DFT results

Calculations on a (110) slab of Ga₂AsBi (I4̄2d, tetragonal) (film 14.9 angstroms in thickness) with DFT-r2SCAN yield a ⟨d_NN⟩ of 2.524 Å, a distance between the top and bottom atomic planes of the slab of 13.45 Å and a shortest interatomic contact of 2.417 Å.
With revTPSS, we obtain for a substitutional Hf impurity at the Sr site in cubic perovskite strontium metasilicate (1/8 substitution) (remark: doubtful) a total spin magnetic moment of the cell of 0.221 μ_B and a maximum local spin moment of 0.022 μ_B.
With r2SCANh, we obtain for Cs2BaThS4 (P2/m) a theoretical widest band gap in the vicinity of the Fermi level of 3.086 eV and a theoretical occupied-unoccupied gap of 3.086 eV.
Calculations on a substitutional Zn impurity at the Cu site in Fr₂CuF₆ (Fm3̄m, cubic) (1/4 substitution) with DFT-r2SCAN yield a cell parameter a of 9.139 Å, a mean distance between the dopant and its 6 nearest neighbours of 1.883 Å and a change in average atomic volume of 0.505 %.
With DFT-PBEsol, we obtain for Ba3Mg2In7 (R-3m) an enthalpy of formation of -0.4 eV per atom.
Calculations on the neutral Hf vacancy (8-fold site) in Hf₃Rh₄In (R3̄m, rhombohedral) (32-atom simulation cell, with respect to the elemental phases) with r2SCAN+SOC (remark: doubtful: it includes the strain energy of another functional's geometry) yield a defect formation energy of 2.8 eV.
With DFT-HSE06, we obtain for the (100) surface of In2Ga3P5 (I-4m2) (5.9 Å film) an electron affinity χ of 4.6 eV.
Calculations on Ir on a lattice site in α-elemental tin (1/32 substitution) with HISS yield a mean density of states in a window of roughly ±0.4 eV centred on E_F of 0.164 states/eV per atom.